Formula; Symmetry; Method; Result
KWSbO6; P-1; DFT-r2SCAN; calculated band gap 3.1 eV
MoNi6Zn; Pmm2; the RPA on formation and cohesion (on PBEsol's orbitals); formation energy by the RPA -0.08 eV per atom
AgBiI4; Imma; DFT-PBE; volume 43 Å³/atom
CuAl2Si4O12; C2; DFT-r2SCAN; formation energy -2.7 eV/atom